{"compound": "the gas-phase dissociative electron attachment e⁻ + SnCl2(NMe2) → SnCl(NMe2)⁻ + Cl", "method": "ωB97M-V//ωB97X-D3(BJ)", "remark": "not checked against measurements", "reaction threshold energy from thermochemistry at 0 K [eV]": 1.34}
{"compound": "gas-phase dissociative ionization e⁻ + WO2(NEtMe)2 → WO2(NEtMe)⁺ (rearranged) + NEtMe + 2 e⁻", "method": "r2SCAN-D4//ωB97X-D3(BJ)", "remark": "not checked against measurements", "reaction threshold energy from thermochemistry at 0 K [eV]": 11.57}
{"compound": "gas-phase ion-pair formation e⁻ + AlMeBr → AlMe⁺ + Br⁻ + e⁻", "method": "r2SCAN-D4//ωB97X-D3(BJ)", "remark": "not checked against measurements", "reaction threshold energy from thermochemistry at 0 K [eV]": 7.53}
{"compound": "H⁻ formation from gaseous VH3 by electron-induced ion-pair dissociation, leaving a rearranged VH2⁺ fragment", "method": "PBE0-D3(BJ)//ωB97X-D3(BJ)", "remark": "not checked against measurements", "reaction threshold energy from thermochemistry at 0 K [eV]": 8.29}
{"compound": "gas-phase ion-pair dissociation e⁻ + BCl3 → BCl2⁺ + Cl⁻ + e⁻", "method": "r2SCAN-D4//ωB97X-D3(BJ)", "remark": "not checked against measurements", "reaction threshold energy from thermochemistry at 0 K [eV]": 8.85}
{"compound": "gas-phase dissociative electron attachment e⁻ + GeCl2(OtBu) → GeCl2 + OtBu⁻", "method": "PBE0-D3(BJ)//ωB97X-D3(BJ)", "remark": "not checked against measurements", "reaction threshold energy from thermochemistry at 0 K [eV]": 0.07}
{"compound": "the gas-phase dissociative ionization e⁻ + Ru(MeCp)H → Ru(MeCp)⁺ + H + 2 e⁻", "method": "ωB97M-V//ωB97X-D3(BJ)", "remark": "not checked against measurements", "reaction threshold energy from thermochemistry at 0 K [eV]": 8.76}
{"compound": "gas-phase dissociative ionization e⁻ + GaH(NEtMe) → GaH⁺ + NEtMe + 2 e⁻", "method": "B2GP-PLYP-D3(BJ)//ωB97X-D3(BJ)", "remark": "not checked against measurements", "reaction threshold energy from thermochemistry at 0 K [eV]": 10.07}
{"compound": "gas-phase dissociative ionization e⁻ + SnCl3(NMe2) → SnCl2(NMe2) + Cl⁺ + 2 e⁻", "method": "PBE0-D3(BJ)//ωB97X-D3(BJ)", "remark": "not checked against measurements", "reaction threshold energy from thermochemistry at 0 K [eV]": 16.16}
{"compound": "gas-phase ion-pair formation e⁻ + Zr(MeCp)2(OMe) → Zr(MeCp)2⁺ + OCH3⁻ + e⁻", "method": "r2SCAN-D4//ωB97X-D3(BJ)", "remark": "not checked against measurements", "reaction threshold energy from thermochemistry at 0 K [eV]": 8.34}
{"compound": "the gas-phase dissociative electron attachment e⁻ + Si2H5Cl → SiH2Cl⁻ + SiH3", "system": "parent molecule: chlorodisilane", "method": "PBE0-D3(BJ)//ωB97X-D3(BJ)", "remark": "not checked against measurements", "reaction threshold energy from thermochemistry at 0 K [eV]": 1.39}
{"compound": "negative-ion formation pathway Ca(OH) + e⁻ → OH⁻ + Ca in the gas phase", "method": "B2GP-PLYP-D3(BJ)//ωB97X-D3(BJ)", "remark": "not checked against measurements", "reaction threshold energy from thermochemistry at 0 K [eV]": 2.25}